First-principles data

## Amm2 BaTiO3(100) on I-4 ZnAl2Se4(100)
r2SCAN+rVV10 results
shortest nearest-neighbor distance across the interface: 3.42 angstrom

## Ba0.5Sr0.5ZrO3/BaSn0.25Ti0.75O3 on PbZr0.5Sn0.5O3(001)
a dielectric-dependent hybrid + spin-orbit coupling results
E_v(Ba0.5Sr0.5ZrO3) - E_v(BaSn0.25Ti0.75O3): -0.557 eV
theoretical band gap of Ba0.5Sr0.5ZrO3: 5.530 eV
theoretical band gap of BaSn0.25Ti0.75O3: 3.373 eV

## Lu3Zn on a HfO2 substrate
r²SCAN results
remark: a learned potential made the glass
vacuum work function of the electrode cleaved from the insulator: 3.141 eV
work per unit area to separate the interface without relaxation: 4.135 J m⁻²

## CdSTe (Te fraction 0.3125)/AlGaSb (Al fraction 0.375) interface, coherently strained to (110)-oriented GaSb
HSE06 + spin-orbit coupling results
E_v(CdS0.6875Te0.3125) - E_v(Al0.375Ga0.625Sb): -1.145 eV
theoretical band gap of CdS0.6875Te0.3125: 1.258 eV
theoretical band gap of Al0.375Ga0.625Sb: 1.047 eV

## Sn in place of Ge or Si at the interface of Ti5Si3(0001) on Si0.5Ge0.5(111), 1.88×10¹⁴ per cm²
HSE results
remark: another sort of site lies lower; the contact is strongly strained; an idealized interface; the same calculation in r2SCAN failed its lab check
energy to transfer the dopant from the Si0.5Ge0.5 interior to the interface: -0.67 eV
energy to transfer the dopant from the Ti5Si3 interior to the interface: -0.86 eV
dopant energy in bulk Ti5Si3 relative to bulk Si0.5Ge0.5: 0.20 eV

## F-43m CdS(110) on F-43m CdSe(110)
r2SCAN+rVV10 results
remark: this method missed its lab check
E_c(CdS) - E_c(CdSe): 0.08 eV

## LaC2/β-Ga2O3(100) interface
r²SCAN results
interfacial energy γ: -1.02 J m⁻²

## CaSi/β-Ga2O3(001) interface
r2SCAN with HSE06 band edges results
remark: this method failed its lab check
n-type barrier height: 0.06 eV
p-type barrier height: 4.13 eV

## AgMg(110) on MgF2(101)
r2SCAN+rVV10 results
remark: this method failed a lab check: a work of adhesion's change between two substrates
ideal work of separation (W_sep): 0.84 J m⁻²
work of adhesion (limited to the metal's work of cohesion): 0.84 J m⁻²
equilibrium wetting angle θ_eq: 103 degrees

## Sb(01-15)/GaAs(100)
r2SCAN+rVV10 results
shortest nearest-neighbor distance across the interface: 2.63 angstrom

## WB(001)/WS2(0001)
r2SCAN+rVV10 results
remark: this method failed a lab check: work of separation
separation work: 0.65 J m⁻²

## tetragonal PbTiO3(100) on top of As2Se3(010)
r2SCAN+rVV10 with HSE06 band edges results
E_v(PbTiO3) - E_v(As2Se3): 0.13 eV
E_c(PbTiO3) - E_c(As2Se3): 1.02 eV

## Zr2Si/Si(110) interface, with interfacial N
r²SCAN results
interfacial energy γ: 0.19 J m⁻²

## Zr5Si3/In2AsP(001) interface
r2SCAN with HSE06 band edges results
remark: this method failed a lab check: a barrier's change between two contacts on one III–V crystal; this method failed a lab check: a barrier's change between two nitrides or other such compounds on Si or Ge
n-type barrier height: -0.02 eV
p-type barrier height: 0.77 eV

## YS/Si(110) interface
r²SCAN results
interfacial energy γ: 0.87 J m⁻²

## SrBi2Ta2O9(100) on top of SrTiO3(100)
r2SCAN+rVV10 with HSE06 band edges results
E_v(SrBi2Ta2O9) - E_v(SrTiO3): -0.12 eV
E_c(SrBi2Ta2O9) - E_c(SrTiO3): 0.28 eV